Simulation summary

At the RPBE + defect scattering theory level, the point defect Au_Al in AuAl [P2₁/m] (2e Al sublattice, 1st-neighbour Au at 2.61 Å, β = 92°) (remark: not checked against measurements) shows a Δρ0,avg/c in the dilute limit of 7.80 μΩ cm per at.%.